Calculated properties

According to DFT (PBE), the (010) face of D0a NbNi3 (no spin) has a vacuum work function of 4.7 eV. According to the study of doping limits (r²SCAN+rVV10, against HSE06's band edges), KNaZn2P2 (No. 164) has a p-type doping limit relative to the valence band maximum of -0.76 eV and an n-type dopability limit below the conduction-band minimum (CBM) of -0.13 eV. According to DFT (r2SCAN), Lu3Pd4 (No. 148) has a net magnetic moment μ of 0.0 μ_B/atom. According to PBEsol, Au on BO2-ended BaZrO3 at −1.5% strain, Pt first has an equivalent dead-layer thickness of 0.296 Å of SiO₂ and an interface separation work (W_sep) of 2.14 J/m2. According to r²SCAN+rVV10, Ba2CaF6 (No. 147) has a computed smallest direct band-gap energy Eg,dir of 7.67 eV. According to r²SCAN+rVV10, the (111) face of ZrPtGe (No. 216) has an ionization potential (semilocal DFT) of 4.46 eV and an electron affinity χ from a semilocal functional of 3.10 eV. According to DFT (PBE), Cl–Si–O–Si–Cl dimers at −1% strain has a destabilisation due to strain and steric congestion of 0.53 eV per dimer and an ionization potential of 5.57 eV. At the hybrid DFT (HSE06) level, B1 CrN shows a net magnetic moment μ of 0.0 μ_B/atom.